Calculated properties

LAK on r²SCAN geometries gives an O atom (bonded to 1 In, 1 Ga and 1 Zn; 3.59 Å from the defect) at interstitial H (charge -1; as H on metal; nearest metals In at 1.8 Å, Zn at 2.1 Å, In at 2.8 Å, Ga at 3.1 Å and Zn at 3.3 Å) in melt-quenched amorphous InGaZnO4 (quench rate 270 K/ps) (remark: such values missed their lab check; a learned potential made the glass; usually not the lowest form at this charge; includes a lasting rearrangement of the glass; the sign means little, as η is near 1) a NQCC C_Q for ¹⁷O of -4.07 MHz.